When Na2TeO2F4 (space group P42/mnm) is calculated with derived from HSE06, and from the study of self-trapping (r²SCAN+rVV10, with the carrier's self-interaction removed), with any spin-orbit correction, the theoretical separation of the self-trapped hole level from the CBM (any SOC correction included in the gap) is 1.83 eV.
We ran derived from HSE06, and from the study of self-trapping (r²SCAN+rVV10, with the carrier's self-interaction removed), with any spin-orbit correction on Te16O33 (space group P1) and found that its theoretical separation of the self-trapped hole level from the CBM (any SOC correction included in the gap) is 1.61 eV.
When CuK4Cl5 (space group P2/c) is calculated with derived from HSE06, and from the study of self-trapping (r²SCAN, with the carrier's self-interaction removed), with any spin-orbit correction, the theoretical separation of the self-trapped hole level from the CBM (any SOC correction included in the gap) is 2.54 eV.
We ran derived from HSE06, and from the study of self-trapping (r²SCAN, with the carrier's self-interaction removed), with any spin-orbit correction on Na4Al3Ge3O13H sodalite (space group R3c) and found that its theoretical separation of the self-trapped hole level from the CBM (any SOC correction included in the gap) is 2.14 eV.